| Compound | Symmetry | System | Functional | Remark | Result |
|---|---|---|---|---|---|
| A15 Nb3Sn | Pm-3n | Au substituting for Nb, 1 in 24 | DFT-LDA | doubtful: it includes the strain energy of another functional's geometry | substitution energy -0.2 eV |
| rhombohedral MgVN$_{2}$(11$\bar{2}$0) slab | R$\bar{3}$m | d$_{slab}$ = 4.3 Å | HSE06 hybrid DFT | - | net moment 0.1 μB/atom |
| hexagonal Sc$_{2}$Co$_{3}$Si(10$\bar{1}$0) slab | P6$_{3}$/mmc | d$_{slab}$ = 8.6 Å | DFT (PBEsol) | - | density of states within about 0.2 eV of the Fermi level 0.995 states/eV per atom; spin polarisation near the Fermi level 0.46 %; largest spin moment on one atom 0.668 μB |
| Y2PTe | R-3m | (11-20) surface, 4.1 Å film | r2SCAN+SOC | - | work function 3.0 eV |
| monoclinic GaAl$_{7}$P$_{7}$As | Cm | substitutional germanium on the aluminum site (site 1 of 7), sublattice concentration 1/14 | r2SCAN meta-GGA | - | calculated widest gap near the Fermi level 1.329 eV; calculated gap between filled and empty levels 0.000 eV |
| trigonal NbTi$_{5}$C$_{6}$ | P$\bar{3}$m1 | neutral vacancy on the carbon sublattice (site 1 of 3), supercell size: 48 atoms | r2SCAN+D3(BJ) | - | density of states within about 0.4 eV of the Fermi level 0.240 states/eV per atom |
| monoclinic La$_{3}$Ni$_{7}$Cu$_{2}$(100) slab | C2/m | d$_{slab}$ = 4.1 Å | HISS | - | calculated band gap 0.0 eV |
| CaAg2Zn2 | I4/mmm | neutral Ca vacancy, 25-atom cell, from the pure elements | DFT-LDA | doubtful: it includes the strain energy of another functional's geometry | defect formation energy 3.1 eV |
| trigonal Sc$_{3}$Ag$_{3}$TeSe$_{5}$ | P31m | - | r2SCAN meta-GGA | - | calculated band gap 0.9 eV |
| hexagonal Hf$_{3}$Zr$_{3}$CoAlIn | P$\bar{6}$ | - | rSCAN | - | density of states within about 0.4 eV of the Fermi level 0.947 states/eV per atom |
| Ca2RhZn3 | R-3m | neutral Zn vacancy, 24-atom cell | DFT (PBEsol) | - | density of states within about 0.4 eV of the Fermi level 0.564 states/eV per atom |
| tetragonal Ti$_{2}$WNi(110) slab | P4/mmm | d$_{slab}$ = 6.6 Å | r2SCAN meta-GGA | - | mean distance to the nearest neighbour 2.588 Å; distance between the film's outermost nuclei 4.369 Å; shortest distance between two atoms 2.493 Å |
| orthorhombic Hf$_{3}$AlC | Cmcm | - | DFT (PBEsol) | - | energy of formation -0.6 eV/atom |
| monoclinic BiSb$_{3}$Te$_{6}$(010) slab | P2$_{1}$/m | d$_{slab}$ = 6.4 Å | DFT (PBEsol) | - | ionization energy 4.4 eV |
| tetragonal CaCu$_{2}$Zn$_{2}$ | I4/mmm | neutral vacancy on the copper sublattice (6-fold site), vs. pure elements, 30 atoms/cell | r2SCAN+D3(BJ) | - | defect formation energy 0.6 eV |
| Y2ScAlO6 | R-3 | - | DFT (PBEsol) | - | volume 11 Å³/atom |